First-principles data

When gaseous In(CF3)2⁻ (singlet, anion of: bis(trifluoromethyl)indium) is calculated with ωB97X-D3(BJ), the In-C distance (center to ligand) is 2.371 Å and the C-In-C angle is 90 degrees.